Computed values

orthorhombic Co₂NbSc₂ (space group Immm, orthorhombic) / r2SCAN (remark: metallic, and in good metals electrons carry most of the heat) / ratio of bulk modulus to shear modulus: 2.80 / speed of sound (longitudinal): 5.33 km/s / transverse sound velocity: 2.62 km/s / average speed of sound: 2.95 km/s / Debye temperature TD: 342 K / minimum lattice thermal conductivity: 0.89 W/(m K)
TiAl (space group Pnma) / r2SCAN (remark: metallic, and in good metals electrons carry most of the heat) / ratio of bulk modulus to shear modulus: 1.57 / speed of sound (longitudinal): 7.44 km/s / transverse sound velocity: 4.37 km/s / average speed of sound: 4.84 km/s / Debye temperature TD: 571 K / minimum lattice thermal conductivity: 1.4 W/(m K)
trigonal Cd₂Sb₂Sr (space group P3̄m1, trigonal) / r2SCAN+rVV10 / ratio of bulk modulus to shear modulus: 2.10 / speed of sound (longitudinal): 3.45 km/s / transverse sound velocity: 1.86 km/s / average speed of sound: 2.08 km/s / Debye temperature TD: 199 K / minimum lattice thermal conductivity: 0.41 W/(m K)
HfGeSe4 (space group Cmc21) / r2SCAN+rVV10 / ratio of bulk modulus to shear modulus: 1.43 / speed of sound (longitudinal): 3.09 km/s / transverse sound velocity: 1.86 km/s / average speed of sound: 2.05 km/s / Debye temperature TD: 211 K / minimum lattice thermal conductivity: 0.45 W/(m K)
tetragonal As₂PSn₄ (space group I4̄2m, tetragonal) / r2SCAN+rVV10 (remark: metallic, and in good metals electrons carry most of the heat) / ratio of bulk modulus to shear modulus: 6.61 / speed of sound (longitudinal): 2.94 km/s / transverse sound velocity: 1.04 km/s / average speed of sound: 1.19 km/s / Debye temperature TD: 117 K / minimum lattice thermal conductivity: 0.31 W/(m K)
tetragonal Au₄La₂MgZn₃ (space group P4̄m2, tetragonal) / r2SCAN (remark: metallic, and in good metals electrons carry most of the heat) / ratio of bulk modulus to shear modulus: 5.22 / speed of sound (longitudinal): 3.25 km/s / transverse sound velocity: 1.27 km/s / average speed of sound: 1.44 km/s / Debye temperature TD: 155 K / minimum lattice thermal conductivity: 0.42 W/(m K)
B20 GeMn / r2SCAN (remark: metallic, and in good metals electrons carry most of the heat) / ratio of bulk modulus to shear modulus: 1.36 / speed of sound (longitudinal): 4.57 km/s / transverse sound velocity: 2.78 km/s / average speed of sound: 3.07 km/s / Debye temperature TD: 377 K / minimum lattice thermal conductivity: 0.96 W/(m K)
orthorhombic Co₆Ga₅Nb (space group Cmmm, orthorhombic) / r2SCAN (remark: metallic, and in good metals electrons carry most of the heat) / ratio of bulk modulus to shear modulus: 2.06 / speed of sound (longitudinal): 5.73 km/s / transverse sound velocity: 3.11 km/s / average speed of sound: 3.47 km/s / Debye temperature TD: 449 K / minimum lattice thermal conductivity: 1.3 W/(m K)
orthorhombic Al₃Ba₄Zn (space group Pmm2, orthorhombic) / r2SCAN (remark: metallic, and in good metals electrons carry most of the heat) / ratio of bulk modulus to shear modulus: 2.09 / speed of sound (longitudinal): 3.14 km/s / transverse sound velocity: 1.70 km/s / average speed of sound: 1.89 km/s / Debye temperature TD: 169 K / minimum lattice thermal conductivity: 0.33 W/(m K)
orthorhombic GaNiPdPt (space group Pmmm, orthorhombic) / r2SCAN (remark: metallic, and in good metals electrons carry most of the heat) / ratio of bulk modulus to shear modulus: 2.59 / speed of sound (longitudinal): 4.82 km/s / transverse sound velocity: 2.44 km/s / average speed of sound: 2.73 km/s / Debye temperature TD: 340 K / minimum lattice thermal conductivity: 0.94 W/(m K)
BaGaN (space group Pmma) / r2SCAN+rVV10 (remark: metallic, and in good metals electrons carry most of the heat) / ratio of bulk modulus to shear modulus: 1.43 / speed of sound (longitudinal): 3.92 km/s / transverse sound velocity: 2.36 km/s / average speed of sound: 2.61 km/s / Debye temperature TD: 274 K / minimum lattice thermal conductivity: 0.60 W/(m K)
orthorhombic AlCu₅Y₆ (space group Cmmm, orthorhombic) / r2SCAN (remark: metallic, and in good metals electrons carry most of the heat) / ratio of bulk modulus to shear modulus: 2.15 / speed of sound (longitudinal): 4.52 km/s / transverse sound velocity: 2.42 km/s / average speed of sound: 2.70 km/s / Debye temperature TD: 290 K / minimum lattice thermal conductivity: 0.68 W/(m K)
monoclinic Ba₈Ca₂Mg (space group C2/m, monoclinic) / r2SCAN / ratio of bulk modulus to shear modulus: 1.64 / speed of sound (longitudinal): 2.41 km/s / transverse sound velocity: 1.40 km/s / average speed of sound: 1.55 km/s / Debye temperature TD: 120 K / minimum lattice thermal conductivity: 0.20 W/(m K)
Sc6As3PS2 (space group C2/m) / r2SCAN (remark: metallic, and in good metals electrons carry most of the heat) / ratio of bulk modulus to shear modulus: 1.43 / speed of sound (longitudinal): 6.65 km/s / transverse sound velocity: 4.00 km/s / average speed of sound: 4.42 km/s / Debye temperature TD: 491 K / minimum lattice thermal conductivity: 1.1 W/(m K)
cubic BaF₆O₄Zr₃ (space group Fm3̄m, cubic) / r2SCAN / ratio of bulk modulus to shear modulus: 2.35 / speed of sound (longitudinal): 6.71 km/s / transverse sound velocity: 3.50 km/s / average speed of sound: 3.91 km/s / Debye temperature TD: 509 K / minimum lattice thermal conductivity: 1.5 W/(m K)
Hf6C (space group P-31m) / r2SCAN (remark: metallic, and in good metals electrons carry most of the heat) / ratio of bulk modulus to shear modulus: 1.64 / speed of sound (longitudinal): 4.20 km/s / transverse sound velocity: 2.44 km/s / average speed of sound: 2.71 km/s / Debye temperature TD: 296 K / minimum lattice thermal conductivity: 0.68 W/(m K)